First-principles data

Calculations on an O atom (bonded to 2 In and 1 Ga; 3.77 Å from the defect) at an O vacancy holding two H (charge +2; as one H on metal and a hydroxyl; the missing O was bonded to 2 In and 2 Ga; nearest metals Ga at 1.8 Å, Ga at 1.9 Å, In at 2.7 Å, In at 3.2 Å and Ga at 3.5 Å) in amorphous ternary oxide containing indium and gallium in a mole ratio of 2 to 1 with LAK on r²SCAN geometries (remark: such values missed their lab check; a learned potential made the glass; includes a lasting rearrangement of the glass) yield a C_Q(¹⁷O) of 4.08 MHz.
With RPBE//rev-vdW-DF2, we obtain for Rh(CH2CHCHCH2)Cp adsorbed on Rh(211) precovered with 7.3 CO per nm² (supercell area of 1.78 nm²) (remark: the same calculation in rev-vdW-DF2 missed its lab check on clean surfaces) a formation energy (against Rh(CH2CHCHCH2)Cp(g)) of 0.02 eV.
Calculations on an N atom (bonded to H, C and Si, and to Si of the surface) of intact adsorbed SiH2(NHtBu)2 on clean (010)-oriented NiSi surface (Pnma convention, b shorter than a and c) (coverage = 0.44/nm2) with RPBE ΔSCF on r²SCAN+rVV10 geometries (remark: not checked against measurements; the thin slab distorts; the surface is metastable, as it has a lower form) yield a core-level N 1s binding-energy shift (relative to N bonded to H, C and Si in gaseous SiH2(NHtBu)2, after adding the adsorbate-free surface's work function) of 0.44 eV.
Calculations on the aqueous cleavage of the Si-O bond of Si(OH)2F-OSiH3 (a cluster model of SiO2) by water (no further explicit waters, etchant at 1 mol/L, associative path) with B3LYP-D4/C-PCM (remark: this method missed its lab check) yield a Gibbs free energy increase at 25 °C between the two points that define the ωB97M-V barrier of 135.9 kJ mol⁻¹.
Calculations on an O atom (bonded to 2 Ga and 1 Zn; 2.29 Å from the defect) at interstitial H (charge -1; as H on metal; nearest metals Ga at 1.6 Å, Zn at 1.8 Å, Ga at 2.9 Å, Ga at 3.2 Å and In at 3.4 Å) in amorphous In-Ga-Zn oxide (In:Ga:Zn = 3:2:1) with HSE06 on r²SCAN geometries (remark: such values missed their lab check; a learned potential made the glass; usually not the lowest form at this charge) yield a C_Q(¹⁷O) of 5.32 MHz.
Calculations on a C atom (in C6H14N; bonded to H, N and 2 C; C-N 1.48 Å, C-C 1.53 Å) of the adsorbed product of the step SiH3* → SiH2* + H* (earlier: SiH3(NiPr2) dissociates at its bond to NiPr2) on bare anatase-phase TiO2 (101) substrate (coverage = 0.86/nm2) with PBEsol ΔSCF on r²SCAN+rVV10 geometries (remark: not checked against measurements; the product may have lower forms) yield a core-level C 1s binding-energy shift (relative to C bonded to H, N and 2 C in gaseous SiH3(NiPr2)) of -0.99 eV.
With DD-r²SCAN + one-dimensional multiphonon theory with HSE06 coupling, we obtain for Zr_Mg in magnesium oxide (spin magnetic moments of 1 and 2 μB in charge states +1 and 0, respectively) (remark: the carrier changes its orbital on the way; from an extrapolated curve; other routes probably dominate; such values missed their lab check badly, and real capture can be far faster) a direct MPE electron capture cross section at 300 K (initial charge +1) of 1.2e-18 cm².
With r2SCAN, we obtain for a CuInP2S6-type monolayer of CuSbP2S6 (relaxed from a polar start, dipole pointing up) (remark: not checked against measurements) a lattice constant of 6.248 Å, a thickness between the outermost atomic planes of 3.45 Å, an out-of-plane polarization P_2D (positive upward) of 1.93 pC/m and an electrostatic potential step ΔV (upper minus lower vacuum) of 0.218 V.
With rev-vdW-DF2, we obtain for O substituting for one Ru atom at a depth of 0.2 Å in Ru/Si-terminated RuSi(110) (CsCl structure) (O moves off-site on relaxation) a d_min(O–Ru) of 2.08 Å.
Calculations on Mo_i in GaAl3P4 (P-43m) (atomically ordered alloy) with HSE06 yield a closest molybdenum–aluminum distance, charge state +2 of 2.56 Å, a closest molybdenum–gallium distance, charge state +1 of 2.55 Å and a closest molybdenum–gallium distance, charge state 0 of 2.50 Å.
Calculations on the band of the bend of CH bonded to two C and two Mo (mixed with the C-C stretch of CH bonded to two C and two Mo; the 3rd highest in wavenumber of 7 such; 2 modes per cell) at the reacting site before the step C5H5* → C5H4* + H* (earlier: Cp is adsorbed alone) on bare Mo(110) (1.1 nm² cell) with rev-vdW-DF2 (remark: not checked against measurements) yield an out-of-plane IR intensity per cell of 0.2 km/mol.
With r²SCAN with HSE06 band edges, we obtain for Cd on Nb's site in ferroelectric LiNbO3 (R3c) (remark: a charge may not be stable; the host's gap is unsure; the carriers probably lie mostly on the host's atoms) a (3+/2+) level relative to the valence band maximum of 0.97 eV, a (3+/2+) level's depth below the conduction band minimum of 4.06 eV, a (2+/+) level relative to the valence band maximum of 1.16 eV and a (2+/+) level's depth below the conduction band minimum of 3.87 eV.
With RPBE//r²SCAN+rVV10, we obtain for the reaction In(CH3)3(g) → In(CH3)2* + CH3* (dissociative adsorption) at two atoms of one trimer (bare As and bare As) on (2×2) reconstruction of clean InAs(111)B (1.92 nm² supercell) (remark: not checked against measurements) a ΔE_ads before reaction (negative if bound) of 0.29 eV and a product energy referenced to the separated reactants, at the energetically preferred site found of -0.14 eV.
Calculations on cubic SiC (3C, F-43m) with 3.12% of the carbon atoms replaced by manganese (1.5×10²¹ cm⁻³) (neutral dopant array, unrelaxed cell (undoped r2SCAN lattice), site symmetry m, SOC off) with LAK on r²SCAN geometries (remark: not checked against measurements; another form is close in energy, and other methods may prefer it; one dopant per cell can't show mixed charge states) yield a host-band free-carrier density normalised to the dopant density of 0.00.
With r2SCAN, we obtain for an additional tin atom in the amorphous Ni50Zr50 matrix (starting positions at the largest voids, after relaxation, mean over sites) (remark: not checked against measurements; a learned potential made the glass; some hops end in hardly any well) a saddle-point solution energy of the lowest-barrier hop vs. bulk Sn of 0.62 eV.
With rev-vdW-DF2 with spin-orbit coupling, we obtain for a parallel bilayer of GaSe-type InS in AbbA BccB stacking (stacking sequence read from the bottom up, capital letters denote anions) (remark: not checked against measurements) an average electrostatic potential at the top-layer atoms relative to the bottom-layer atoms of 9.5 mV.